Simulation summary

## InAlAsSb (P3m1), +1.5% biaxial strain in the (10-10) plane, other dimensions held
SevenNet-0 (machine-learned potential) results
energy relative to the unstrained cell: 4.485 meV/atom
mean in-plane stress, positive in tension: 1.542 GPa

## wurtzite SiGe (P63mc), +3% biaxial strain in the (0001) plane
PET-OMAD-S (machine-learned potential) results
energy relative to the unstrained cell: 19.69 meV/atom
mean in-plane stress, positive in tension: 4.729 GPa

## ScAl3O6 (Cm), +1% biaxial strain in the (100) plane, other dimensions held
rigid-ion Morse (force field) results
energy relative to the unstrained cell: 0.863 meV/atom
mean in-plane stress, positive in tension: 1.417 GPa

## HfZrSi2O8 (No. 119), +2% isotropic strain within the (110) plane
DFT (PBEsol) results
energy relative to the unstrained cell: 8.384 meV/atom
mean in-plane stress, positive in tension: 6.317 GPa

## A15 trichromium silicide, -2% isotropic strain within the (110) plane
PET-OMat-S (machine-learned potential) results
energy relative to the unstrained cell: 14.54 meV/atom
mean in-plane stress, positive in tension: -10.53 GPa

## GeSi2 (No. 156), under uniaxial strain of -2% in the [0001] direction
PET-OMat-S (machine-learned potential) results
energy relative to the unstrained cell: 4.247 meV/atom
uniaxial stress, positive in tension: -3.211 GPa

## HfTiTaN3 (No. 164), -1.5% isotropic strain within the (0001) plane
DFT-LDA results
remark: doubtful
energy relative to the unstrained cell: 7.600 meV/atom

## Fe6CoNi (No. 38), -0.5% isotropic strain within the (001) plane
EAM (force field) results
energy relative to the unstrained cell: 0.603 meV/atom
mean in-plane stress, positive in tension: -1.683 GPa